Computed values

According to r²SCAN+rVV10, w-GaN:La with La at 16.7% of cation sites ((0001) film at +2% biaxial strain, one quasi-random Ga40La8N48 cell, lowest unconstrained path found for polarization reversal in 48 formula units) (remark: not checked against measurements) has a polarization switching barrier of 63.3 meV per formula unit.
According to LDA, charge-compensated Al/Ge co-doped polar orthorhombic Hf0.5Zr0.5O2 (Pca2_1) with Al on 6.25% and Ge on 3.12% of cation sites and vacancies on 1.56% of O sites (stress-free, one quasi-random Zr15Hf14Al2GeO63 cell, uniform polarization reversal with the polar and spacer layers swapping roles) (remark: not checked against measurements) has a polarization switching barrier of 29.5 meV per formula unit, an end-point energy difference of the switching path (final minus initial) at fixed dopant arrangement of 23.5 meV per formula unit and a spontaneous polarization Ps (half the switched charge along c) of 40.5 μC/cm².
At the r²SCAN+rVV10 level, ZrO2:Ti (Pca2₁, Ti on 6.25% of cation sites) ((001) film at -1% biaxial strain, one quasi-random Zr30Ti2O64 cell, lowest unconstrained path found for polarization reversal in 32 formula units) (remark: not checked against measurements; the path passes a structure below both polar states) shows a polarization switching barrier of 29.8 meV per formula unit.
At the r2SCAN level, polar orthorhombic (Pca21) Hf0.5Zr0.5O2 with Ba on 3.12% of the cation sites and compensating vacancies on 1.56% of the O sites (stress-free, one quasi-random Zr16Hf15BaO63 cell, uniform polarization reversal through the tetragonal structure) (remark: not checked against measurements) shows a polarization switching barrier of 64.1 meV per formula unit, an end-point energy difference of the switching path (final minus initial) at fixed dopant arrangement of 48.5 meV per formula unit and a spontaneous polarization Ps (half the switched charge along c) of 45.8 μC/cm².
At the r²SCAN+rVV10 level, anion-doped polar o-HfO2 with 3.12% of the anion sites occupied by N and 1.56% of the O sites vacant as charge compensation (stress-free, Hf32O61N2 cell, uniform polarization reversal through the tetragonal structure) (remark: not checked against measurements) shows a polarization switching barrier of 70.9 meV per formula unit, an end-point energy difference of the switching path (final minus initial) at fixed dopant arrangement of 14.9 meV per formula unit and a spontaneous polarization Ps (half the switched charge along c) of 50.0 μC/cm².
According to r²SCAN+rVV10, polar orthorhombic (Pca21) ZrO2 with Ti on 6.25% of the cation sites (stress-free, one quasi-random Zr30Ti2O64 cell, uniform polarization reversal through the tetragonal structure) (remark: not checked against measurements) has a polarization switching barrier of 37.7 meV per formula unit, an end-point energy difference of the switching path (final minus initial) at fixed dopant arrangement of 2.6 meV per formula unit and a spontaneous polarization Ps (half the switched charge along c) of 52.8 μC/cm².
At the HSE06 on r²SCAN+rVV10 geometries level, silicon-doped Pca2_1 ZrO2 (6.25% of cation sites) with the dopants filling neighbouring cation planes perpendicular to the polar c axis successively (stress-free, Zr30Si2O64 cell, uniform polarization reversal with the polar and spacer layers swapping roles) (remark: not checked against measurements) shows a polarization switching barrier of 9.9 meV per formula unit.
At the PBEsol level, polar orthorhombic (Pca21) ZrO2 with Sc on 6.25% of the cation sites and F on 3.12% of the anion sites (stress-free, one quasi-random Zr30Sc2O62F2 cell, uniform polarization reversal with oxygen crossing the cation planes, through Pbcm) (remark: not checked against measurements) shows a polarization switching barrier of 127.8 meV per formula unit, an end-point energy difference of the switching path (final minus initial) at fixed dopant arrangement of 0.0 meV per formula unit and a spontaneous polarization Ps (half the switched charge along c) of 64.6 μC/cm².
At the PBEsol level, ZrO2:Ce (Pca2₁, Ce on 6.25% of cation sites) ((001) film at -2% biaxial strain, one quasi-random Zr30Ce2O64 cell, uniform polarization reversal with the polar and spacer layers swapping roles) (remark: not checked against measurements) shows a polarization switching barrier of 29.9 meV per formula unit, an end-point energy difference of the switching path (final minus initial) at fixed dopant arrangement of 0.0 meV per formula unit and a spontaneous polarization Ps (half the switched charge along c) of 57.3 μC/cm².
At the HSE06 on r²SCAN+rVV10 geometries level, w-Al0.75Sc0.25N:In with In at 12.5% of cation sites (stress-free, one quasi-random Al30Sc12In6N48 cell, uniform polarization reversal through the layered hexagonal structure) (remark: not checked against measurements) shows a polarization switching barrier of 158.8 meV per formula unit.
At the r²SCAN+rVV10 level, w-GaN:Er with Er at 8.33% of cation sites (stress-free, one quasi-random Ga44Er4N48 cell, lowest unconstrained path found for polarization reversal in 48 formula units) (remark: not checked against measurements) shows a polarization switching barrier of 104.1 meV per formula unit.
At the r2SCAN level, ZrO2:(In,Ta) in the polar Pca2₁ phase, on 12.5% and 12.5% of cation sites respectively (stress-free, one quasi-random Zr24In4Ta4O64 cell, uniform polarization reversal with the polar and spacer layers swapping roles) (remark: not checked against measurements; another path to the same state is lower) shows a polarization switching barrier of 40.5 meV per formula unit.
At the r²SCAN+rVV10 level, polar orthorhombic (Pca21) ZrO2 with Sr on 3.12% of the cation sites and compensating vacancies on 1.56% of the O sites ((111) film at -1% biaxial strain, one quasi-random Zr31SrO63 cell, uniform polarization reversal with oxygen crossing the cation planes, through Pbcm) (remark: not checked against measurements) shows a polarization switching barrier of 123.1 meV per formula unit, an end-point energy difference of the switching path (final minus initial) at fixed dopant arrangement of -0.6 meV per formula unit, a spontaneous polarization Ps (half the switched charge along c) of 63.3 μC/cm² and a spontaneous polarization Ps perpendicular to the film plane of 37.3 μC/cm².
At the LDA level, ZrO2:(Al,Ta) in the polar Pca2₁ phase, on 6.25% and 6.25% of cation sites respectively (stress-free, one quasi-random Zr28Al2Ta2O64 cell, lowest unconstrained path found for polarization reversal in 32 formula units) (remark: not checked against measurements; the saddle is unconfirmed) shows a polarization switching barrier of 13.3 meV per formula unit.
According to LDA, w-AlN:La with La at 25% of cation sites (stress-free, one quasi-random Al36La12N48 cell, lowest unconstrained path found for polarization reversal in 48 formula units) (remark: not checked against measurements) has a polarization switching barrier of 50.2 meV per formula unit.
According to HSE06 on r²SCAN+rVV10 geometries, w-GaN:Sc with Sc at 33.3% of cation sites ((0001) film at -3% biaxial strain, one quasi-random Ga32Sc16N48 cell, lowest unconstrained path found for polarization reversal in 48 formula units) (remark: not checked against measurements) has a polarization switching barrier of 81.6 meV per formula unit.